At the HSE06 level, CdHgZnSe3 (space group Imm2) shows a calculated widest gap in the density of states around EF of 1.196 eV and a calculated occupied-unoccupied gap of 1.196 eV.